Compound & System & Theory & Remark & Stable charge with the Fermi level at the VBM of monoclinic HfO2 [e] & Stable charge with the Fermi level at the CBM of monoclinic HfO2 [e] \\
\hline
an O vacancy with added H near the interface of monoclinic HfO2(001) on amorphous SiO2 & 0.2 Å into the monoclinic HfO2 from interface 1 & r²SCAN & one site in one model; shallow levels aren't counted; the passivant doesn't stay bonded at the defect; the defect moves or rebonds away from this site; includes a wider rearrangement of the stack; its depth differs with its charge & 3 & -1 \\